DFT results

| Crystal | Space group | Case | Theory | Remark | Quadrupole coupling eQVzz/h of ¹¹⁵In [MHz] | Field-gradient asymmetry η | Net spin on the atom (in its Voronoi cell) [electrons] | Net s spin on the atom (in its PAW sphere) [electrons] | Net p spin on the atom (in its PAW sphere) [electrons] | Net d spin on the atom (in its PAW sphere) [electrons] |
|---|---|---|---|---|---|---|---|---|---|---|
| bixbyite In2O3 | Ia-3 | vacancy of In, charge -2, spin 1/2, on the In site with 6 O at a mean 2.19 Å, about C1 symmetry, nucleus: In with 6 O at 2.07 to 2.28 Å, 2.28 Å from the atom with the most spin | HSE06 hybrid DFT | this charge is never the stable one | -123 | 0.41 | -0.006 | -0.005 | -0.005 | 0.001 |